ωB97M-V//r2SCAN+rVV10 predicts that the reaction Zr* + 4 F* + 4 SiH4(g) → Zr vacancy + ZrH4(g) + 4 SiH3F(g) at a top Zr atom (originally bonded to 6 F; already out on the surface, 6.4 Å from its lattice site) on F-terminated m-ZrO2(-111) (18.0 F nm⁻²) (in a rebuilt form of the surface, 1.33 nm² cell) (remark: r2SCAN+rVV10 missed its lab check on which materials etch; the surface has many rebuilt forms, and lower ones may exist; the surface is metastable, as it has a lower form) has a total reaction energy per atom removed of 7.30 eV.
RPBE//r2SCAN+rVV10 gives the reaction Zr* + 4 F* + 4 HNMe2(g) → Zr vacancy + Zr(NMe2)4(g) + 4 HF(g) at a top Zr atom (originally bonded to 6 F) on β-ZrF4(-111) (1.80 nm² cell) (remark: r2SCAN+rVV10 missed its lab check on which materials etch) a total reaction energy per atom removed of 5.86 eV.
rev-vdW-DF2//r2SCAN+rVV10 gives the etch reaction 1/2 Y2O3(s) + 3 HCl(g) + 2 CH3CN(g) → YCl3(CH3CN)2(g) + 1.5 H2O(g) of solid Y2O3 (space group Ia-3) (remark: only r2SCAN+rVV10 has a lab check's verdict) a total reaction energy per atom removed of -0.98 eV.
rev-vdW-DF2//r2SCAN+rVV10 predicts that the etch reaction SnF4(s) + THF(g) → SnF4(THF)(g) of bulk SnF4 (space group I4/mmm) (remark: only r2SCAN+rVV10 has a lab check's verdict) has a total reaction energy per atom removed of 0.49 eV.
RPBE//r2SCAN+rVV10 predicts that the reaction Zr* + 4 F* + 4 C2H6(g) → Zr vacancy + Zr(C2H5)4(g) + 4 HF(g) at a top Zr atom (originally bonded to 6 F) on amorphous ZrF4 (1.39 nm² cell) (remark: r2SCAN+rVV10 missed its lab check on which materials etch; one site of one small amorphous model) has a total reaction energy per atom removed of 11.69 eV.
RPBE//r2SCAN+rVV10 gives the reaction Zn* + 2 F* + 2 PEt3(g) → Zn vacancy + ZnF2(PEt3)2(g) at a top Zn atom (originally bonded to 5 F) on ZnF2 surface with (110) orientation (1.65 nm² cell) (remark: not checked against measurements) a total reaction energy per atom removed of 0.62 eV.
RPBE//r2SCAN+rVV10 gives the reaction Sc* + 3 F* + 3 Hdmae(g) → Sc vacancy + Sc(dmae)3(g) + 3 HF(g) (dmae = 2-dimethylaminoethoxide) at a top Sc atom (originally bonded to 5 F) on fivefold site on the (100) surface of ScF3 (1.62 nm² cell) (remark: r2SCAN+rVV10 missed its lab check on which materials etch; includes a rearrangement of the surface; the vacancy's form may be peculiar to r2SCAN+rVV10) a total reaction energy per atom removed of 5.95 eV.
RPBE//r2SCAN+rVV10 gives the reaction Ga* + 3 F* + 3 HCOOH(g) → Ga(HCOO)3(g) + 3 HF(g) at the added Ga atom (originally bonded to 6 F) on GaF3(01-12) with one added GaF3 unit (2.01 nm² cell) (remark: r2SCAN+rVV10 missed its lab check on which materials etch) a total reaction energy per atom removed of 0.85 eV.
r2SCAN+rVV10 gives the etch reaction PbF2(s) + HI(g) → PbFI(g) + HF(g) of bulk PbF2 (space group Fm-3m) a total reaction energy per atom removed of 1.92 eV.
HSE06-D3(BJ)//r2SCAN+rVV10 gives the etch reaction MnCl2(s) + dmpe(g) → MnCl2(dmpe)(g) (dmpe = 1,2-bis(dimethylphosphino)ethane) of bulk MnCl2 (space group R-3m) (remark: only r2SCAN+rVV10 has a lab check's verdict) a total reaction energy per atom removed of 0.48 eV.
rev-vdW-DF2//r2SCAN+rVV10 predicts that the reaction Al* + 3 F* + 3 iPrOH(g) → Al(OiPr)3(g) + 3 HF(g) at the added Al atom (originally bonded to 5 F) on α-AlF3(01-12) with one added AlF3 unit (1.92 nm² cell) (remark: r2SCAN+rVV10 missed its lab check on which materials etch) has a total reaction energy per atom removed of 4.28 eV.